First-principles data

Within DFT (r2SCAN), Ba2YbBiO6 [R-3] is found to have a volume of 15.6 Å3/atom.

Within DFT (PBE), CeRb₂Cl₆ [Fm3̄m] is found to have a volume of 34.1 Å3/atom.

Within r²SCAN+rVV10, PdTl₂Br₅Cl [Cm] is found to have a ΔHf of -0.71 eV per atom.

Within vdW-DF-cx, SrGe₂Br₆ [R3] is found to have a volume of 32.7 Å3/atom.

Within DFT (PBE), HfYPO₂ [P3m1] is found to have a total magnetic moment per atom of 0.00 μB per atom.

Within DFT (r2SCAN), YbEuPCl [R3̄m] (remark: the magnetic order is undecided) is found to have a maximum magnetic moment on an individual atom of 6.78 μ_B, a magnetization of 0.00 T, an absolute value of the spin polarization at EF of 0.0 % and a magnetic energy difference ΔE = E_other − EFM (lowest-energy other order) of -1 meV per magnetic atom.

Fe₂MnB [I4̄] was studied in DFT (r2SCAN), where its maximum magnetic moment on an individual atom equals 2.72 μ_B, its magnetization equals 2.20 T, its absolute value of the spin polarization at EF equals 30 % and its magnetic energy difference ΔE = E_other − EFM (lowest-energy other order) equals 86 meV per magnetic atom.

Ba2BiUO6 [R-3] was studied in hybrid DFT (HSE06), where its calculated minimum direct band gap equals 3.75 eV.

Within DFT (r2SCAN), chromium tetraboride [Immm] is found to have a modulus of elasticity in shear of 274 GPa and an E-modulus of 623 GPa.

Within vdW-DF-cx, PbSbO₂I [I4mm] (no spin) is found to have a ΔHf of -1.12 eV per atom.

Within DFT (r2SCAN), Mn₂K₃P₂F [P4/nmm] is found to have an E(lowest non-altermagnetic order) − E(lowest altermagnetic order) of 0.0 meV per magnetic atom, a mean altermagnetic spin-splitting energy ⟨ΔE⟩ of 0.023 eV and a largest altermagnetic band splitting of 0.13 eV.

Within DFT (PBE), Sn₄Rh [I4/mmm] is found to have a total magnetic moment per atom of 0.00 μB per atom.